Formula  Space group  Theory  Atomic volume [Å^3/atom]
Cs3FS  Pm-3m  RPBE  39.5